First-principles data

[GGA-PBE] hexagonal TaNbP2 (P-6m2, no. 187), tantalum-site hafnium, sublattice concentration 1/9: electronic density of states near the Fermi level (within about 0.4 eV) = 0.300 states/eV per atom
[optB88-vdW] hexagonal TaWSe4 (P-6m2, no. 187), tantalum-site scandium, sublattice concentration 1/4: electronic density of states near the Fermi level (within about 0.4 eV) = 0.281 states/eV per atom
[GGA-PBEsol] L12 PdAu3 (Pm-3m, no. 221) (remark: doubtful): electronic density of states near the Fermi level (within about 0.4 eV) = 0.336 states/eV per atom
[DFT-LDA] orthorhombic MoAl2 (Cmmm, no. 65), aluminum-site gallium (site 2 of 3), sublattice concentration 1/36: electronic density of states near the Fermi level (within about 0.4 eV) = 0.660 states/eV per atom